First-principles data

1. clean molybdenum (110) surface, reaction Mo(NMe2)4 → Mo(NMe2)3* + NMe2* (Mo(NMe2)4 = tetrakis(dimethylamido)molybdenum) at a full inhibitor layer of bis(dimethylamino)dimethylsilane (bound by SiMe2(NMe2)2 → SiC6H17N2* + ½ H2; 2.0 per nm²), less one molecule per cell,, 1.54 nm² cell: rev-vdW-DF2//r2SCAN+rVV10 (remark: not checked against measurements; the inhibitors move aside, over an unknown barrier) reaction energy (from the separated reactants to the adsorbed products) -1.64 eV
2. elementary step SiBr2Cl* + * → SiBrCl* + Br* on tetragonal WSi2(112) with Si termination: RPBE//rev-vdW-DF2 (remark: not checked against measurements) reaction energy (each species adsorbed separately) -0.29 eV
3. the reaction CH3C(CH)C(CH2)CH2* + O* → CH3C(C)C(CH2)CH2* + OH* on Ru(10-15): rev-vdW-DF2 (remark: not checked against measurements) reaction energy (each species adsorbed separately) -0.25 eV
4. amorphous SiO_x network with stoichiometry x = 1.75 (represented by Si40O70), reaction Si-Si + HF → Si-F + H-Si of one molecule with one Si-Si bond, at one 2.32 Å bond picked as typical, with the attacked Si bonded to 3 O and 1 Si, and the leaving Si to 2 O and 2 Si at angles of 106°, 106° and 117° to the bond: r2SCAN on r2SCAN+rVV10 geometries (remark: the same calculation in r2SCAN+rVV10 missed its lab check on reaction energies; the glass is a bond-switching model) reaction energy (from the free gas and the empty glass, negative if favourable) -0.59 eV
5. a-SiO2 with a surface OH coverage of 4.1 per nm², reaction O-[C4H12NSi]* + MoO2Cl2 → O-MoOCl2(O[C4H12NSi])* at a full inhibitor layer of bis(dimethylamino)dimethylsilane (bound by SiMe2(NMe2)2 + H* → SiC4H12N* + C2H7N; 2.1 per nm²), less one molecule per cell,, 1.45 nm² cell: r2SCAN+rVV10 (remark: not checked against measurements; one patch of a glass that a learned potential made; the reference layer relaxed to a lower form; the slab has a lower form) reaction energy (from the separated reactants to the adsorbed products) -0.38 eV
6. a-Al2O3 with a surface OH coverage of 7.2 per nm², reaction MoCp2H2 → MoH(C5H5)2* + H* (MoCp2H2 = bis(cyclopentadienyl)dihydridomolybdenum), 1.11 nm² cell: HSE06-D3(BJ)//r2SCAN+rVV10 (remark: not checked against measurements; one patch of a glass that a learned potential made; the slab has a lower form) reaction energy (from the separated reactants to the adsorbed products) 0.79 eV
7. the reaction Ir(Cp)* + O* → Ir* + cyclo[CH(O)CHCHCHCH]* on Ir(111): optB88-vdW//rev-vdW-DF2 (remark: this method puts whole depositions too far uphill) reaction energy (each species adsorbed separately) 1.05 eV
8. amorphous LaAlO3, reaction La-O + HF → La-F + H-O of one molecule with one La-O bond, at one 2.53 Å bond picked for a low transition state, with the attacked La bonded to 6 O, and the leaving O to 1 Al and 3 La at angles of 96°, 98° and 174° to the bond: r2SCAN+rVV10 (remark: this method missed its lab check on reaction energies; a learned potential made the glass; other bonds change too; the search is unsure in glasses with a metal; the molecule falls apart with no barrier; the attacked bond doesn't fully break) reaction energy (from the free gas and the empty glass, negative if favourable) -2.08 eV